DFT results

zinc grain-boundary diffusion along the CSL Σ5 (310)[001] symmetric tilt boundary in face-centred cubic rhodium / PBEsol (remark: the same calculation in r2SCAN missed its lab check; may depend on the cell's width) / migration energy of the Zn interstitial or interstitialcy along [1-30] 0.89 eV